First-principles data

PBEsol on HSE06 geometries run on m-hafnium(IV) oxide, titanium-barium pair (Ti(Hf)–Ba(Hf)), charge -1, spin 1/2, about C1 symmetry, nucleus: Hf with 7 O at 2.01 to 2.32 Å, 2.11 Å from the atom with the most spin (remark: this charge is never the stable one; the isotropic part lacks core polarization) finished: A_iso(¹⁷⁷Hf) = -12.3 MHz, ¹⁷⁷Hf anisotropic hyperfine parameter b (A∥ = a + 2b) = -0.31 MHz
ωB97X-D3(BJ) run on gaseous CoH(iPr-amd)⁺, quintet, cation of: (N,N'-diisopropylacetamidinato)hydridocobalt (remark: a ground state's spin is unsure) finished: Hirshfeld atomic charge of Co = 0.44 e, Hirshfeld net atomic charge of the lone H substituent at the central Co = -0.12 e, Hirshfeld charge of the N,N'-diisopropylacetamidinate ligand = 0.69 e, Co Hirshfeld spin population = 2.83, Hirshfeld spin density on the terminal H of the central Co atom = 0.09, Hirshfeld spin population on the N,N'-diisopropylacetamidinato ligand = 1.09
optB88-vdW on rev-vdW-DF2 geometries run on unmodified rhodium (111), ordered monolayer of the thiol C12H10S (R-SH → RS* + ½ H2, R = biphenyl-4-yl), 3.22 molecules per nm², 1 per cell (remark: this kind of calculation missed its lab check; such changes were mostly too negative; noisy by about 0.05 eV) finished: change in work function after coating (Δφ) = -1.51 eV
r²SCAN+rVV10 run on lanthanum-doped ZrO2 in the polar Pca2_1 phase, La on 6.25% of cation sites with compensating V_O on 1.56% of O sites, (111) film at -1% biaxial strain, one quasi-random Zr30La2O63 cell, uniform polarization reversal with the polar and spacer layers swapping roles (remark: not checked against measurements) finished: polarisation switching barrier = 39.3 meV per formula unit, energy of the switched state referenced to the as-built state, dopants staying on the same sites = 29.9 meV per formula unit, spontaneous polarization P_s (half the switched charge along c) = 47.4 μC/cm2, spontaneous polarization in the film thickness direction = 27.9 μC/cm2
r²SCAN+rVV10 on rev-vdW-DF2 geometries run on bare Ni(111), ordered monolayer of the thiol C11H25NS (R-SH → RS* + ½ H2, R = 11-aminoundecyl), 3.85 molecules per nm², 1 per cell (remark: not checked against measurements) finished: grafting energy per molecule from the vapour onto the ungrafted surface (favourable when negative) = -2.75 eV, work function of the bare surface = 5.00 eV
r2SCAN run on GaN (gallium mononitride), fluorine-scandium pair (F(i)–Sc(Ga)), net spin 1 μB at charge 0 and 0 μB at charge -1 (remark: one charge is never the lowest (negative U)) finished: configuration-coordinate difference ΔQ between the q = 0 and q = -1 equilibrium geometries = 5.12 amu^½ Å, largest atom displacement on changing charge state, 0/-1 = 0.57 Å
TASK run on gallium vacancy near the heterointerface of pseudomorphic Al0.25Ga0.75N grown on GaN(0001), 6.1 Å into the Al0.25Ga0.75N from interface 2, the N face, (000-1), of GaN against Al0.25Ga0.75N, at a site bonded to 4 N (remark: one site in one model; one charge is only metastable; the defect moves or rebonds away from this site; includes a wider rearrangement of the stack; a broken-symmetry spin state; the same calculation in HSE06 missed its lab check) finished: E_t − E_v (+2/+1), GaN = -0.41 eV
harmonic transition-state theory on optB88-vdW//rev-vdW-DF2 run on the reaction HCOOH* → COOH* + H* on Ru(10-15) precovered with 1.2 dmbd per nm², 1.69 nm² cell, dmbd: 2,3-dimethylbutadiene (remark: the same calculation in rev-vdW-DF2 missed its lab check on clean surfaces' barriers; any barrier to entering the layer is left out) finished: log10(reaction probability per collision from the gas) at 300 °C, site blocking by the layer ignored = 0.0
r²SCAN+rVV10 run on (101) face of α-cristobalite (SiO2) bearing 4.9 single silanols (≡Si–OH) per square nanometre, reaction O-InMe2* + N2O → O-InMe(OMe)* + N2 (oxidant's insertion; following O-H* + InMe3 → O-InMe2* + CH4; the grafted In is bonded to one O and one OH of the surface), 1.63 nm² cell (remark: not checked against measurements) finished: ΔE‡ relative to the adsorbed reactants = 2.02 eV, ΔE_TS (vs. separated reactants) = 1.73 eV, reverse activation barrier E_a,r with respect to the adsorbed products = 4.51 eV, overall kinetic barrier (largest E_later − E_earlier over all pairs of states, counting desorption) = 2.02 eV
HSE06 run on monoclinic zirconium(IV) oxide, titanium-carbon pair (Ti(Zr)–C(O)), in its lowest form at each charge (remark: not checked against measurements) finished: formation energy change ΔE_form at the VBM for defect charge +2 and a -1.5% hydrostatic change in cell volume = -57 meV, formation energy change ΔE_form at the VBM for defect charge +2 and a +1.5% hydrostatic change in cell volume = 29 meV, formation enthalpy change of the defect in charge state +2 with -2% equibiaxial strain in the (001) plane, Fermi energy at the valence-band edge = -262 meV, formation enthalpy change of the defect in charge state +2 with +2% equibiaxial strain in the (001) plane, Fermi energy at the valence-band edge = 51 meV, strain-induced shift in formation energy for charge state q = +2 with E_F at the valence band maximum, uniaxial stress along [100], ε = -1% = -13 meV, strain-induced shift in formation energy for charge state q = +2 with E_F at the valence band maximum, uniaxial stress along [100], ε = +1% = 8 meV
PBE0-D3(BJ)/SMD//B3LYP-D4 run on H3PO4-mediated Si–O bond scission in aqueous Si(OH)3-OSn(OH)3 (a molecular model of tin silicate), 3 further explicit waters, etchant at 1 mol/L, associative path (remark: this method missed its lab check; includes the metal's uptake of water; the metal may hold too few waters; forms with a further bridge, which can be much lower, were left out) finished: G(reactant complex) − G(separated reactants) at 25 °C = -43.4 kJ/mol, relative free energy ΔG of the adduct IM1 at 25 °C (separated reactants taken as zero) = -8.6 kJ/mol, Gibbs free energy of the third intermediate (adduct) relative to the separated reactants at 25 °C = 4.5 kJ/mol
r2SCAN run on amorphous phase of In-Ga-Zn-O with 3:2:1 cation stoichiometry, O atom (bonded to 3 In; 3.67 Å from the defect) at an O vacancy (charge +2; the missing O was bonded to 4 In; nearest metals In at 2.3 Å, In at 2.4 Å, In at 2.6 Å, In at 2.7 Å and Ga at 3.3 Å) (remark: not checked against measurements; a learned potential made the glass; the structure isn't a minimum in HSE06; without the cell's charged background, about 0.2 eV higher per unit of positive charge; with the core hole its sign may differ) finished: ΔE_B(O 1s, initial state) with respect to the pristine-film O average = 0.16 eV, initial-state chemical shift of the O 1s XPS binding energy from the same atom's defect-free value = 0.22 eV
B3LYP-D4/C-PCM run on intermediate in the aqueous oxidation of the Si-C bond of Si(OSiH3)2(OH)-CH3 (a cluster model of a low-k organosilicate) by HO2⁻, 3 further explicit waters, etchant at 1 mol/L, multistep oxidation; at this point: adduct finished: Si–C(leaving group) distance = 1.881 Å
HSE06-D3(BJ)//r²SCAN+rVV10 run on clean Si(001)-2×1, strained by −3.0% in its plane, neutral Pb atom on Si's site, 2.22 nm² cell (remark: r2SCAN+rVV10 missed its lab check) finished: surface-layer segregation energy, referenced to the ninth layer, negative if favourable = -1.87 eV, ΔE(9→2), negative when favorable = -0.44 eV, E_seg(9→3), inter-row site, negative = favourable = -0.32 eV, segregation energy from layer 9 to layer 3 (beneath a dimer row), negative if favorable = -0.17 eV, segregation energy from the ninth to the fourth atomic layer (between the dimer rows), negative if favourable = -0.31 eV, E_seg(9→4), site below a dimer row, negative = favourable = 0.12 eV
HSE06 ΔSCF on r²SCAN+rVV10 geometries run on Ge(100)-(2×1) with one SH and one H coadsorbed on each dimer in a non-alternating arrangement along the row, O atom (in ClMoO2; bonded to Mo; one of 2 alike) of the adsorbed product of the step S-H* + MoO2Cl2 → S-MoO2Cl* + HCl, coverage 0.78 per nm² (remark: not checked against measurements; the product may have lower forms; less sure, as electrons probably drifted into a level that the hole pulls down) finished: O 1s XPS chemical shift referenced to the O atom bonded to Mo in the free MoO2Cl2 molecule = -2.83 eV
LDA on rescaled PBEsol geometries run on Co (cobalt metal) (P63/mmc), step along the [1-210] direction, of the type produced by an offcut toward (10-10), on the (10-11)-oriented surface, unreconstructed, terrace ending in a close pair of planes, one layer high, from the vicinal (40-43) surface with terraces 17.0 Å wide, lowest-energy edge termination in PBEsol, whose least coordinated atom is Co with 8 neighbours (remark: such dipoles came out smaller than the few measured ones) finished: step-induced dipole moment μ per edge repeat (μ > 0 lowers the work function) = 0.034 D
RPBE run on MnP-type NiSi with Ti substituted on Ni sites at the (111) twin boundary, one solute atom per 1.14 nm² (remark: not checked against measurements; may depend strongly on the coverage; the cut leaves faces that lie above the crystal's plain ones) finished: Rice-Wang change in cleavage work per impurity atom (negative when embrittling), impurity left in place on cleavage = 0.52 eV
r2SCAN run on amorphous Ga-Zn-O with Ga:Zn = 5:1, Zn atom (bonded to 5 O at 1.96 to 2.48 Å), defect-free, quenched sample 6 (remark: such values missed their lab check; a learned potential made the glass) finished: ⁶⁷Zn quadrupole coupling C_Q (eQV_zz/h) = 18.9 MHz, quadrupolar asymmetry = 0.81
PBEsol + harmonic transition-state theory on rescaled r²SCAN geometries and vibrations run on Ni2Al3 (P-3m1), Ar migration by the interstitial mechanism, in the fastest direction, within the (001) plane, under 1 bar of Ar, as if the solution stayed dilute and no compound formed (remark: not checked against measurements; one saddle of the network is mostly a move of host atoms, with an assumed prefactor; reaching this path from the most stable site may cost more) finished: log₁₀ of the permeability Φ (atoms m⁻¹ s⁻¹) at 100 °C = -82.0, log₁₀ of the permeability Φ (atoms m⁻¹ s⁻¹) at 400 °C = -38.6, log₁₀ of the permeability Φ (atoms m⁻¹ s⁻¹) at 800 °C = -18.5
HISS + one-dimensional multiphonon theory with HSE06 coupling run on AlN (aluminium nitride), vacancy-scandium pair (v(Al)–Sc(Al)), net spin 2 μB at charge +1 and 3 μB at charge 0, in a metastable form at charge 0 (remark: the spin is unsure; may be a broken-symmetry spin state; the pair isn't bound at some charges; the carrier changes its orbital on the way; such values missed their lab check badly, and real capture can be far faster) finished: direct multiphonon hole capture cross-section at 300 K, charge state 0 = 6.5e-17 cm²
r²SCAN on HSE06 geometries run on bixbyite diindium trioxide (Ia-3), oxygen-tin pair (O(i)–Sn(In)), charge 0, spin 1/2, on the In site with 6 O at a mean 2.19 Å, about C1 symmetry, nucleus: In with 6 O at 2.13 to 2.31 Å, 3.17 Å from the atom with the most spin (remark: this charge is never the stable one) finished: C_Q(¹¹⁵In) = 193 MHz, atomic spin population (Voronoi partitioning) = -0.003 electrons
PBEsol on r²SCAN geometries run on HfC (Fm-3m), Au on Hf's site (remark: not checked against measurements) finished: heat of solution of gold (references: bulk Au and bulk Hf) = 7.12 eV
r2SCAN run on Dy2O3 (dysprosium sesquioxide) (Ia-3), chromium in an interstitial position finished: chromium Bader net charge at a total defect charge of +5 = 2.02 e, chromium Bader net charge at a total defect charge of +4 = 1.87 e, chromium Bader net charge at a total defect charge of +3 = 1.70 e, chromium Bader net charge at a total defect charge of +2 = 1.32 e, chromium Bader net charge at a total defect charge of +1 = 0.96 e
r²SCAN+rVV10 run on hydroxylated wurtzite ZnO(10-10) bearing terminal OH, bridging OH and H2O at 3.0, 3.0 and 3.0 per nm² respectively, O atom (in C9H21O3Ti; bonded to C and Ti; accepting an H bond from O; one of 3 alike) of the adsorbed product of the step O-H* + Ti(OiPr)4 → O-Ti(OiPr)3* + iPrOH, coverage 0.75 per nm² (remark: the product may have lower forms) finished: d_O-C = 1.43 Å, d_O-Ti = 1.88 Å, hydrogen-bond distance to the H of the donor O–H group = 1.70 Å, height relative to the topmost heavy atom of the surface before adsorption = 2.2 Å